DFT results

crystal & symmetry & method & average ε∞ & n_avg (long-wavelength limit, mean over directions) \\
\hline
AgCuAl2S4 & I-42m, #121 & r²SCAN & 5.648 & 2.377 \\